First-principles data

| formula | symmetry | system | method | remark | energy relative to the P-6m2 phase [meV/atom] |
|---|---|---|---|---|---|
| BN | F-43m | - | PET-MAD-S 1.6 (machine-learned potential) | doubtful: it includes the strain energy of another functional's geometry | 47.30 |
| wurtzite carborundum | - | started as wurtzite | DFT-PBEsol | doubtful: it includes the strain energy of another functional's geometry | -559.2 |
| B2 TiCu | - | - | EAM (force field) | - | -66.83 |
| gallium(II) telluride (GaTe) | R3m | - | DFT (LDA) | doubtful: it includes the strain energy of another functional's geometry | -1.43 |
| TiTa | Cmmm | - | WC | doubtful: it includes the strain energy of another functional's geometry | -98.34 |